K2MoO4 (Fd-3m), gap: HSE06 by the Bethe-Salpeter equation (on r2SCAN's bands) => BSE-calculated electron–hole binding energy of the lowest-lying spin-singlet exciton 3.171 eV, energy of the first bright exciton relative to the lowest singlet exciton 303 meV, first bright exciton's total oscillator strength 0.65 per nm³, oscillator strength f of the lowest-energy bright exciton, maximized over light polarization 0.6 per nm³, energy of the lowest singlet exciton relative to the lowest triplet 488.4 meV
Tl2ThF6 (P-62m) by the Bethe-Salpeter equation (on r2SCAN's bands) => BSE-calculated electron–hole binding energy of the lowest-lying spin-singlet exciton 0.786 eV, energy of the first bright exciton relative to the lowest singlet exciton 0.000 meV, first bright exciton's total oscillator strength 2.88 per nm³, oscillator strength f of the lowest-energy bright exciton, maximized over light polarization 8.7 per nm³, energy of the lowest singlet exciton relative to the lowest triplet 643.5 meV